compound; space group; case; lab value; functional; result
tetragonal Ca2Cu3AlSn4 intermetallic; P-4m2; cell parameters taken from Ca2Cu3AlGe4; -; PBEsol; N(E) within ~0.2 eV of E_F 0.189 states/eV per atom
WVS2Se2; P3m1; -; -; r²SCAN+rVV10; N(E) within ~0.2 eV of E_F 0.551 states/eV per atom
tetragonal lithium iron oxide (LiFeO2); I4_1/amd; -; ordered moment = 4.5 μB (tetragonal, for Fe, 77 K); r2SCAN; "N(E) within ~0.2 eV of E_F 0.190 states/eV per atom; spin polarization around the Fermi energy -5.23 %; maximum site-projected spin moment 4.078 μ_B"
tetragonal Al4GaN4As; I-4m2; +1.5% uniaxial deformation along [001]; -; MVS; N(E) within ~0.2 eV of E_F 0.095 states/eV per atom